{"formula": "amorphous indium gallium zinc oxide with an atomic ratio of In:Ga:Zn = 1:1:2", "case": "O vacancy (charge +1; the missing O was bonded to 1 In, 1 Ga and 2 Zn; nearest metals In at 1.6 Å, Zn at 2.3 Å, Zn at 2.5 Å, Ga at 2.7 Å and Zn at 3.5 Å)", "xc": "LAK on r2SCAN geometries", "remark": "not checked against measurements; a learned potential made the glass; this form is never the stable one in HSE06", "overall ESR hyperfine broadening from In, Ga and H nuclei (standard deviation σ) [mT]": 555.1, "square root of the second central moment of the full EPR spectrum due to In, Ga and H hyperfine interactions without the nucleus contributing most [mT]": 2.6, "fractional spin participation ratio in a supercell of approximately 160 atoms": 0.034}
{"formula": "amorphous Al2O3 with 7.2 OH per nm²", "case": "reaction MoF6 → MoF5* + F* at a full inhibitor layer of acetic acid (bound by AcOH + OH* → C2H3O2* + H2O; 5.4 per nm²), less one molecule per cell,, 1.11 nm² cell, gas at 10 Pa", "xc": "transition-state theory on r2SCAN+rVV10", "remark": "not checked against measurements; one patch of a glass that a learned potential made; other bonds change too; the product can fall back, so it assumes a further step that takes 1 s; the reference layer relaxed to a lower form; the slab has a lower form; with estimated vibrations", "log10 of the net rate per site in s⁻¹ at 250 °C, ignoring competing reactions": -20.6, "log10 of the net rate per site in s⁻¹ at 400 °C, ignoring competing reactions": -18.9, "log10 of the net rate per site in s⁻¹ at 550 °C, ignoring competing reactions": -17.7}
{"formula": "H12Si108 model of a-Si:H with 10% H", "case": "one HCl molecule, most favorable site in one cell, center to nearest glass atom 2.78 Å before insertion, shortest contact after insertion 2.07 Å for H–Si", "xc": "PBE0-D3(BJ) on r2SCAN+rVV10 geometries", "remark": "not checked against measurements; a learned potential made the glass; for the intact gas, which may also react with the glass", "E_sol (vs. free gas, < 0 if bound) [eV]": 0.18}
{"formula": "gas-phase dissociative ionization e⁻ + WF5(NHMe) → WF5⁺ + NHMe + 2 e⁻", "xc": "B2GP-PLYP-D3(BJ)//ωB97X-D3(BJ)", "remark": "not checked against measurements", "thermochemical reaction threshold ΔE(0 K) [eV]": 12.42}
{"formula": "interstitial H in amorphous Ga-Zn oxide (Ga:Zn = 2:1)", "case": "charge +1, as a hydroxyl whose O is bonded to Zn at 1.91 Å, Zn at 1.95 Å, Zn at 2.08 Å, with the next O 1.6 Å from H", "xc": "r²SCAN", "remark": "a learned potential made the glass; this method's wavenumbers just missed their lab check", "ν_O-H (harmonic) [cm^-1]": 2768, "oxygen–hydrogen bond length [Å]": 1.016, "QB(H) [e]": 0.63}
{"formula": "OH-terminated amorphous SiO2 (4.1 OH nm⁻²)", "case": "reaction [C4H10O2Si]H* + RuO4 → [C4H10O2Si]ORuO2(OH)* at a full inhibitor layer of butyltrihydroxysilane (bound by Si(nBu)(OH)3 + H* → SiC4H11O2* + H2O; 2.8 per nm²), less one molecule per cell,, 1.45 nm² supercell", "xc": "optB88-vdW//r2SCAN+rVV10", "remark": "not checked against measurements; one patch of a glass that a learned potential made; the slab has a lower form", "reaction energy to the adsorbed products, relative to the separated reactants [eV]": -1.33}
{"formula": "clean Ru(0001)", "case": "reaction Ru(EtCp)2 → C14H17Ru* + H* (by C-H scission; Ru(EtCp)2 = bis(ethylcyclopentadienyl)ruthenium) at a full inhibitor layer of iodoethane (bound by EtI → C2H4* + I* + ½ H2; 2.5 per nm²), less one molecule per cell,, in-plane cell area 1.57 nm², pressure of the gas 10 Pa", "xc": "transition-state theory on rev-vdW-DF2//r2SCAN+rVV10", "remark": "not checked against measurements; with estimated vibrations", "Arrhenius activation energy of the reaction from the adsorbed state at 250 °C [eV]": 0.24, "log10[k(250 °C)/s⁻¹] for the adsorbed precursor state reacting": 10.8, "log10(k_rev/s⁻¹) at 250 °C": 6.1, "log10 of the reactive sticking coefficient at 250 °C": 0.0}
{"formula": "the gas-phase reaction Al(CH3)2Cl → Al(CH3)Cl + CH3", "xc": "ωB97M-V//PBE0-D3(BJ)", "remark": "not checked against measurements", "enthalpy of reaction at 298 K [kJ/mol]": 356.0}